Calculated properties

[r²SCAN] AgNbMoO6 (P21): magnetic moment = 0.00 μB per atom
[r²SCAN] KTlZr2Te4 (R-3m) (remark: the magnetic order is undecided): magnetic moment = 0.19 μB per atom
[r²SCAN] Hf4Nb3H (I-4m2): magnetic moment = 0.00 μB per atom
[LDA] TaWAl6 (P4/mmm): magnetic moment = 0.00 μB per atom
[r²SCAN] VMnGe (F-43m): magnetic moment = 0.45 μB per atom
[r2SCAN+rVV10] CsCdScSe3 (Cmcm): magnetic moment = 0.00 μB per atom
[r²SCAN] scheelite-type LiTbMo2O8 (I-4) (remark: 4f moments left out): magnetic moment = 0.00 μB per atom
[r²SCAN] ThIn2 (P6/mmm): magnetic moment = 0.00 μB per atom
[LDA] CaTiO3 (Pnma): magnetic moment = 0.00 μB per atom
[PBE] Nb3Re3AlSi2 (P-62m): magnetic moment = 0.00 μB per atom
[r²SCAN] Tl4MoO5 (C2): magnetic moment = 0.00 μB per atom
[r²SCAN] Lu3NiGa3Ge2 (P-62m): magnetic moment = 0.00 μB per atom
[PBEsol] Li2BeSi (P63/mmc): magnetic moment = 0.00 μB per atom
[r²SCAN] Rb3LuGe3O9 (Pna21): magnetic moment = 0.00 μB per atom
[r2SCAN+rVV10] Rb2BiSbTe4 (P2/m): magnetic moment = 0.00 μB per atom
[r²SCAN] Mo3BeC4 (R-3m): magnetic moment = 0.00 μB per atom
[r2SCAN+rVV10] K2AcClF4 (P4/mmm): magnetic moment = 0.00 μB per atom
[r2SCAN+rVV10] Hg2SO4 (C2/c): magnetic moment = 0.00 μB per atom
[r²SCAN] PtHgIn (F-43m): magnetic moment = 0.00 μB per atom
[r2SCAN+rVV10] CsSb2Br5Cl2 (Fmm2): magnetic moment = 0.00 μB per atom
[r2SCAN+rVV10] KBa3SnSb (Pmc21): magnetic moment = 0.00 μB per atom
[r²SCAN] BN (P-6m2): magnetic moment = 0.00 μB per atom
[r2SCAN+rVV10] BiSbOS2 (P21/m): magnetic moment = 0.00 μB per atom
[r²SCAN] Ga2Si4O11 (P-1): magnetic moment = 0.00 μB per atom